## AlH2Cl* on Al-terminated Al3Ti(110)
rev-vdW-DF2 results
shortest bond from adsorbate Al to surface Al: 2.63 Å
shortest bond from adsorbate Al to surface Ti: 2.71 Å
shortest bond from adsorbate H to surface Al: 1.74 Å
Al-Cl bond length within the adsorbate: 2.15 Å
Al-H bond length within the adsorbate: 1.80 Å